Compound, System, Method, Remark, "Energy of the initial state relative to the neutral dangling bond alone, H2 in the gas and an electron at the conduction edge of Si0.75Ge0.25 [eV]", "Energy of the transition state relative to the neutral dangling bond alone, H2 in the gas and an electron at the conduction edge of Si0.75Ge0.25 [eV]"
"Si dangling bond back-bonded to one Ge, one O and one Si near the interface of HfO2/SiO2 on Si0.75Ge0.25(001) pseudomorphically strained to Si", "0.6 Å into the Si0.75Ge0.25 from interface 1, the upper (001) face of Si0.75Ge0.25 against SiO2, total charge -1, reaction: Si-H + H in a bond of the channel → bare Si + H2", r2SCAN, "one path at one site in one model; the bonds that change differ from those named; only one step of a longer route, starting from an intermediate; the same calculation in HSE06 missed its lab check", -0.36, 0.76